{"compound": "orthorhombic PdPb", "space_group": "Cmcm, #63", "method": "GGA-PBEsol", "volume [Å³/atom]": 21.5}
{"compound": "tetragonal Ba₂MgS₂Br₂", "space_group": "I4/mmm, #139", "method": "r²SCAN", "volume [Å³/atom]": 29.4}
{"compound": "VMoCr2C2", "space_group": "Pm", "method": "HSE03", "volume [Å³/atom]": 10.4}
{"compound": "FrAg3S2", "space_group": "P-3m1", "method": "HSE", "volume [Å³/atom]": 34.5}
{"compound": "ZrS2", "space_group": "Fd-3m", "method": "GFN1-xTB (tight binding)", "volume [Å³/atom]": 24.6}
{"compound": "Ti2MoGe6", "space_group": "C222", "system": "-1% biaxial strain in the (001) plane", "method": "SevenNet-l3i5 (machine-learned potential)", "volume [Å³/atom]": 15.8}
{"compound": "tetragonal Cd₄ZnSe₅", "space_group": "I4̄, #82", "method": "MACE-MPA-0 (machine-learned potential)", "volume [Å³/atom]": 28.8}
{"compound": "monoclinic C₂₂I₁₄", "space_group": "C2/m, #12", "method": "rVV10", "volume [Å³/atom]": 23.7}
{"compound": "tetragonal TiTe₃", "space_group": "P4/mmm, #123", "system": "-1% biaxial strain in the (110) plane", "method": "SCAN+rVV10", "volume [Å³/atom]": 27.6}
{"compound": "orthorhombic Co₅Al₆", "space_group": "Immm, #71", "system": "+0.8% uniaxial strain along [100]", "method": "PET-OMat-S (machine-learned potential)", "volume [Å³/atom]": 12.5}
{"compound": "Ta2CN", "space_group": "P4/mmm", "method": "GGA-PBEsol", "volume [Å³/atom]": 10.7}
{"compound": "orthorhombic BaPbSnO₄", "space_group": "Cmc2₁, #36", "method": "GGA-PBEsol", "volume [Å³/atom]": 15.9}
{"compound": "monoclinic La₂V₂B₃", "space_group": "C2/m, #12", "method": "PET-OMat-S (machine-learned potential)", "volume [Å³/atom]": 18.3}
{"compound": "rhombohedral MgTiN₂", "space_group": "R3̄m, #166", "method": "B1WC", "volume [Å³/atom]": 9.6}
{"compound": "orthorhombic BaPbTi₂O₆", "space_group": "Amm2, #38", "method": "GGA-PBEsol", "volume [Å³/atom]": 12.6}
{"compound": "orthorhombic SrYMg₄Pd₂", "space_group": "Amm2, #38", "method": "GGA-PBEsol", "volume [Å³/atom]": 22.8}
{"compound": "orthorhombic Ag₅Si", "space_group": "Amm2, #38", "system": "+1% uniaxial strain along [100]", "method": "GGA-PBEsol", "volume [Å³/atom]": 16.3}
{"compound": "orthorhombic Nb₆AgPd₃", "space_group": "Amm2, #38", "method": "r²SCAN", "volume [Å³/atom]": 17.0}
{"compound": "rhombohedral NpO₂F₂", "space_group": "R3̄m, #166", "system": "+1% uniaxial strain along [11-20]", "method": "rVV10", "volume [Å³/atom]": 15.5}
{"compound": "tetragonal Pb₂TaO₄", "space_group": "I4/mmm, #139", "method": "MACE-MPA-0 (machine-learned potential)", "volume [Å³/atom]": 15.9}
{"compound": "BaSrTi2O6", "space_group": "R3m", "method": "rigid-ion Morse (force field)", "remark": "doubtful", "volume [Å³/atom]": 12.5}
{"compound": "hexagonal ScAgZn₄", "space_group": "P6₃mc, #186", "method": "r2SCAN-L", "volume [Å³/atom]": 16.0}
{"compound": "monoclinic C₄H₉As₇", "space_group": "P2₁/m, #11", "method": "r2SCAN+D3(BJ)", "volume [Å³/atom]": 15.2}
{"compound": "monoclinic Nb₂Sn₃Se₁₀", "space_group": "C2/m, #12", "method": "r2SCAN+rVV10", "volume [Å³/atom]": 25.7}